Computed values

harmonic transition-state theory on rev-vdW-DF2 run on the reaction AlH2(EtCp)* → AlH(EtCp)* + H* on Al-terminated NiAl(100) (remark: this method missed its lab check on barriers) finished: log10 of the reaction probability per gas-surface collision at 300 °C = 0.0
DD-RSH-CAM run on InAl3P4 in P-43m, Li on Al's site, an ordered alloy finished: lowest thermodynamically stable charge state = -2 e
DD-RSH-CAM run on normal spinel MgAl2O4, point defect Ca_Mg finished: zero-phonon line energy E_ZPL for capture of an electron by the defect with charge +1 = 7.74 eV, Franck–Condon shift for electron capture at charge +1 = 1.49 eV, mean phonon energy of the q → q − 1 electron-capture transition with q = +1 = 84 meV, lower-bound estimate of the Huang–Rhys parameter S for electron trapping in charge state +1 = 17.8, classical ΔEb for nonradiative electron capture at charge +1 = 6.52 eV, photoluminescence peak energy for radiative recombination of a conduction-band electron with the defect in charge state +1 = 6.24 eV
r2SCAN on r2SCAN+rVV10 geometries run on hydroxylated monoclinic ZrO2(-111) slab carrying 2.3 terminal OH groups, 2.3 bridging OH groups and 2.3 H2O molecules per square nanometer of surface, C atom (in C9H24HfN3; bonded to 3 H and C; one of 3 alike) of the adsorbed product of the step O-H* + Hf(NEtMe)4 → O-Hf(NEtMe)3* + HNEtMe, coverage 0.75 per nm² (remark: the product may have lower forms) finished: Bader charge on C in the ground state = 0.04 e, Bader charge of C with the core hole (hole charge included) = -1.08 e, number of electrons gained by the adsorbate on core-hole formation from Bader analysis, which overestimates the charge transfer = 0.12, spread of initial-state C 1s binding-energy shifts over like sites (maximum minus minimum) = 0.25 eV
ωB97M-V/SMD//B3LYP-D4 with 12 explicit outer waters and a learned potential's vibrations run on the aqueous conversion of [TaO(C2H3O2)2(OH)2(H2O)]⁻ (octahedral, singlet, ligand bound by 2 carboxyl O) to [Ta(C2H3O2)2(OH)4]⁻ (octahedral, singlet, ligand bound by 2 carboxyl O), balanced by liquid water; ligand, in any protonation state: acetate (remark: not checked against measurements; unsure by about 10 kJ/mol) finished: ΔG° at 25 °C = 3.0 kJ mol⁻¹
r2SCAN+rVV10 run on defective α-AlF3(01-12) surface with one AlF3 added as an ad-unit, reaction Al(CF3COO)* + 2 F* → AlF2(CF3COO)(g) at the added Al atom (originally bonded to 5 F), 1.92 nm² cell (remark: not checked against measurements; a state may be metastable) finished: energy change on desorption of the etch product = 3.47 eV
optB86b-vdW on r2SCAN geometries run on HfB2 in P6/mmm, Mg migration by the vacancy mechanism, on Hf's site, paired with a vacancy of Hf (remark: not checked against measurements; activation energies built on it missed their lab check) finished: migration energy in the (001) plane = 5.68 eV, upper bound on the migration barrier for three-dimensional diffusion = 8.89 eV, energy of the highest solute–vacancy exchange transition state above the lowest-energy solute–vacancy pair = 2.34 eV
r2SCAN+rVV10 run on (0001) face of beta-Si3N4 carrying 6.0 NH2 sites and 6.0 NH sites per nm², band of the antisymmetric C-H stretch of CH2 bonded to C and Si (one mode per cell) at the reacting site after the step N-H* + Si(nPr)(OMe)3 → N-Si(nPr)(OMe)2* + MeOH, 1.5 nm² cell (remark: such values missed their lab check in r2SCAN+rVV10; the product may have lower forms) finished: harmonic wavenumber = 3017 cm^-1, Morse-estimated fundamental ν01 = 2887 cm^-1, harmonic frequency ω of the deuterated analog (D for H) = 2233 cm^-1